Within SevenNet-0 (machine-learned potential), Re_Ti in anti-CdI2-type Ti2O (1-in-18 replacement) is found to have a substitution energy E_sub of 2.45 eV.
Al substituting for W in WO3 [P-421m] (1 in 8) was studied in r²SCAN, where its lattice constant a equals 7.537 Å, its lattice parameter c equals 3.865 Å, its average nearest-neighbor distance at the 6-coordinate dopant site equals 1.877 Å and its change in cell volume per atom equals -1.595 %.
the Pt-Al-In compound Pt4Al5In [Cm] was studied in PET-OMat-S (machine-learned potential), where its Hill-averaged shear modulus GH equals 61.92 GPa, its aggregate Young's modulus Y (VRH) equals 162.2 GPa, its maximum zone-centre vibrational frequency of the computational cell equals 360.5 1/cm, its mixing energy relative to Pt2In3 and Pt2Al3 in the P-3m1 structure equals 29.20 meV/atom, its Poisson's ratio (Voigt–Reuss–Hill average) equals 0.310 and its isotropic aggregate VP equals 4.727 km/s.
Sr_Ta (site 1 of 2) in TaSe3 (tantalum selenide) [P21/m] (1-in-12 replacement) was studied in r2SCAN+SOC, where its DOS within ~0.4 eV of EF equals 0.154 states/eV per atom.